- HgCH4 (P2_1/m): r2SCAN+D4 density 4.64 g cm⁻³, decomposition energy (negative if stable) 265 meV/atom
- Si6C8N3F15 (P-3): r2SCAN+rVV10 density 2.51 g cm⁻³, decomposition energy (negative if stable) 11 meV/atom, cohesive energy (E_coh) 5.90 eV atom⁻¹, total DOS at the Fermi energy 0.00 per eV per atom